DFT results

rhombohedral K2O9Si3Sn in R3, #146; HSE; calculated band gap: 5.99 eV
monoclinic Cs3HoSc2Te6 in C2/m, #12; HSE (remark: 4f levels left out); calculated band gap: 1.65 eV
orthorhombic B4CaMn in Cmmm, #65; r²SCAN; calculated band gap: 0.00 eV
orthorhombic F8MgSrZn2 in Cmmm, #65; HSE; calculated band gap: 7.28 eV